formula & case & functional & remark & result \\
\hline
the aqueous cleavage of the Si-N bond of Si(NH2)2F-NHSiH3 (a cluster model of silicon nitride) by F⁻ & 4 further explicit waters, etchant at 1 mol/L, associative path & LC-ωPBE-D3(BJ)/SMD//B3LYP-D4 & this method missed its lab check; in ωB97M-V/SMD it lies below a neighboring minimum, so is no barrier from that side & Gibbs energy of the fourth transition state relative to the separated reactants (H transfer, 25 °C) 38.5 kJ/mol \\
cleavage of the Si–F bond in SiF$_{3}$-F by aqueous NH$_{3}$ & 3 further explicit waters, etchant at 1 mol/L, associative path & DLPNO-CCSD(T)/CBS//B3LYP-D4 plus ωB97M-V/SMD solvation & this method missed its lab check & Gibbs energy of the fourth transition state relative to the separated reactants (Si-F breaks and 3 H transfers, 25 °C) 27.2 kJ/mol; Gibbs energy of the product complex relative to the separated reactants (25 °C) 0.1 kJ/mol \\
the aqueous cleavage of the Si-N bond of Si(NH2)3-NHSiF3 (a cluster model of silicon nitride) by acid hydrolysis with H3O⁺ & 3 further explicit waters, etchant at 1 mol/L, associative path & r²SCAN-D4/SMD//B3LYP-D4 & this method missed its lab check & Gibbs energy of the fourth transition state relative to the separated reactants (3 H transfers, 25 °C) -39.0 kJ/mol; Gibbs energy of the fourth intermediate relative to the separated reactants (adduct, 25 °C) -109.7 kJ/mol; Gibbs energy of the fifth transition state relative to the separated reactants (Si-N breaks and H transfer, 25 °C) -10.2 kJ/mol; Gibbs energy of the product complex relative to the separated reactants (25 °C) -110.4 kJ/mol \\